Lu2NbVO8 in I-4m2 by DFT-HSE06 -> enthalpy of formation -3.18 eV per atom
AlPSiS, S(P)^0 center in a sheet, 48 atoms per supercell by r2SCAN+D4 -> computed widest gap in the density of states around E_F 1.207 eV, computed HOMO-LUMO gap 0.782 eV
Sr3InAlSi2 in Imm2 by DFT-PBEsol -> V/N 28.0 Å3/atom
HgSbAs in P3m1, (11-20) surface, 15.8 Å film by DFT-HSE06 (remark: doubtful: it includes the strain energy of another functional's geometry) -> surface energy 0.12 J m⁻²
Co2CuAl2 in R-3m, Ga(Co) center, 1 out of 14 by r2SCAN+rVV10 -> substitution energy E_sub -0.43 eV
C14 TiZn2 in P63/mmc, Ga substituting for Zn (12-fold site), 1 in 24 by PBEsol+DMFT -> largest screened d-shell local moment in the paramagnetic phase 0.752 μ_B, highest instantaneous on-site magnetic moment of the d electrons 1.861 μ_B
FeSi-type CoSi, Au(Si) center, 1 out of 16 by r2SCAN+rVV10 -> substitution energy E_sub 3.10 eV
KMnF2Cl2 in C2/m, Vac(F)^0 center, 24 atoms per supercell by DFT-PBEsol (remark: not the ground state) -> net spin magnetization integrated over the cell 17 μ_B, largest single-site spin moment (m_max) 3.965 μ_B
Ba2Cd2As3 in C2/m, Cu substituting for Cd (site 2 of 2), 1 in 12 by DFT-r2SCAN -> computed widest gap in the density of states around E_F 0.327 eV, computed HOMO-LUMO gap 0.000 eV
Mn5ZnGa2 in I4/mmm by MACE-MPA-0 (machine-learned potential) -> single-crystal elastic constant C44 102.7 GPa, ν (Hill average) 0.289, polycrystalline longitudinal sound velocity 5.047 km s⁻¹, speed of sound (shear waves, polycrystal) 2.748 km s⁻¹, elastic-constant Debye temperature T_D 386.2 K
fcc Ir in Fm-3m, Y substituting for Ir, 1 in 27 by DFT-PBEsol -> density of states within about 0.4 eV of the Fermi energy 0.926 states/eV per atom
Pt5Se7Te3 in Cm by r2SCAN+D3(BJ) -> enthalpy of formation -0.42 eV per atom
NaAg3ZrSe4 in P-43m by GAM -> bulk modulus 21 GPa
Sr3Zn2Sn2 in C2/m by r2SCAN+rVV10 -> density of states within about 0.4 eV of the Fermi energy 0.433 states/eV per atom
CaGeO3 perovskite in Pnma, (100) surface, 5.3 Å film by DFT-r2SCAN -> surface energy 1.03 J m⁻²
HfIrSn in F-43m by mBEEF -> density of states within about 0.2 eV of the Fermi energy 1.286 states/eV per atom, mean carrier speed at the Fermi energy 2.663 10⁵ m/s